Calculated properties

According to HSE06, Ge₂SbTe₂Se in Pm, monoclinic has a mean density of states in a window of roughly ±0.4 eV centred on E_F of 0.190 states/eV per atom.

According to vdW-DF-C09, Zn at the Mg position in Mg-Pt-Ag compound Mg₂Pt₉Ag in P4/mmm, tetragonal (1 out of 4) has a mean density of states in a window of roughly ±0.4 eV centred on E_F of 0.790 states/eV per atom.

At the vdW-DF3-opt1 level, Li at the Mg position (next to 12 Mg) in Mg-Cu-Bi compound Mg₁₄CuBi in P-6m2, hexagonal (1 out of 28) shows a mean density of states in a window of roughly ±0.4 eV centred on E_F of 0.418 states/eV per atom.

According to rVV10, the Sr-Mg-Ag-Zn compound SrMg₄AgZn₂ in R-3m, rhombohedral has a mean density of states in a window of roughly ±0.4 eV centred on E_F of 0.434 states/eV per atom.